First-principles data

Zr2PtNiSi2 in R3m by PBEsol -> computed band gap 0.91 eV
β-gallium monoselenide in P6_3/mmc, +0.5% uniaxial strain parallel to [0001] by TASK -> median energy of the optical transitions 5.990 eV
ZnAg2SiS4 in Pc, +0.5% uniaxial strain parallel to [001] by PBEsol+D3 -> hole mass (harmonic mean over directions) 0.904 m_e
SnAuSb in F-43m by LDA (remark: doubtful) -> density of states within about 0.2 eV of the Fermi level 0.337 states/eV per atom
CrHf3N4 in R-3m by PBEsol -> volume 10.6 Å³ per atom
Y6ScGaN8 in P2/m by evGW@r²SCAN -> computed smallest direct gap 0.980 eV, median energy of the optical transitions 5.417 eV
yttrium triiodide (YI3) in P6_3/m, at the lattice parameters of NpI3 by HISS -> computed smallest direct gap 3.395 eV
CoV in Pm-3m, -1% uniaxial strain along [110] by PBEsol -> volume 11.6 Å³ per atom
cubic tantalum(IV) carbide, +0.8% (001) biaxial strain by rVV10 -> density of states within about 0.2 eV of the Fermi level 0.324 states/eV per atom, mean Fermi velocity 9.384 10⁵ m/s, energy relative to the unstrained cell 3.262 meV/atom, mean in-plane stress, positive in tension 6.157 GPa
Al5Ni3PtIr in P4mm, +2.4% (001) biaxial strain by TASK -> density of states within about 0.2 eV of the Fermi level 0.320 states/eV per atom
Na2Zn7Al in P-4m2 by HSE06 -> volume 19.2 Å³ per atom
NiCrGe in P6_3/mmc by LDA (remark: not the ground state; doubtful: it includes the strain energy of another functional's geometry) -> formation energy -0.14 eV per atom
PbMgSSe in R3m, -2.4% uniaxial strain parallel to [0001] by PBEsol -> lowest optical phonon at the zone centre (negative if imaginary) 76.55 cm⁻¹
Nb4P5 in I4/m by MACE-MPA-0 (machine-learned potential) -> volume 16.7 Å³ per atom
Ca3Ga3Sn2VO14 in P321 by r2SCAN (remark: doubtful) -> electron effective mass 1.80 electron masses
C15 Ni2Lu by r2SCAN -> density of states within about 0.2 eV of the Fermi level 0.583 states/eV per atom
ZnAg2SiS2Te2 in C2 by PBEsol -> formation energy -0.25 eV per atom
HfCoCu2Se4 in I-42m by PET-OMat-S (machine-learned potential) -> elastic constant C44 16.93 GPa, Poisson's ratio (Hill average) 0.404, longitudinal speed of sound in a polycrystal 3.692 km/s, transverse speed of sound in a polycrystal 1.482 km/s, elastic Debye temperature 176.0 K
Al2Ag2GeO6 in C2/m by SevenNet-l3i5 (machine-learned potential) -> volume 11.7 Å³ per atom
Sn3Si3C8 in R3m by r2SCAN -> volume 12.2 Å³ per atom
Sr2UCu2S5 in C2/m, +3% uniaxial strain along [001] by MACE-MPA-0 (machine-learned potential) -> volume 22.3 Å³ per atom
CaO6I2 in C2/c by PBEsol -> formation energy -1.17 eV per atom; vs lab value: CaO6I2 (P21/c): formation enthalpy -1002.5 kJ/mol (single crystal, 298 K)
tungsten silicide (WSi2) in Pnma, +1.6% biaxial (001) strain at constant perpendicular cell length by r2SCAN -> mean distance to the nearest neighbour 2.523 Å, shortest distance from Si to its first shell of neighbours 2.435 Å, longest distance from Si to its first shell of neighbours 2.999 Å
PdCo3Ge4 in C2/m by PBEsol -> bulk modulus 166 GPa